Within r²SCAN, tin substituting for cobalt in L12 TiCo₃ (Pm3̄m) (1 out of 24) (remark: doubtful: the cells may differ in a second way, such as a distortion that only some of them made, so their differences needn't come from the stated change) is found to have a mean dopant–neighbour distance over the 12 closest atoms of 2.665 Å and a change in cell volume per atom of 2.377 %. Within r2SCANh, selenium substituting for tellurium (site 6 of 6) in monoclinic BiIn₂SbTe₆ (Cm) (1 out of 18) is found to have a computed widest gap in the density of states around E_F of 0.461 eV and a computed gap between the highest occupied and lowest unoccupied levels of 0.461 eV. Within HSE, the (112̄0) facet of rhombohedral Sr₂P (R3̄m) (6.7 Å thick film) is found to have a computed E_g of 0.00 eV. The (111) facet of cubic Fe₃As (Pm3̄m) (4.1 Å thick film) was studied in HSE, where its computed E_g equals 0.00 eV.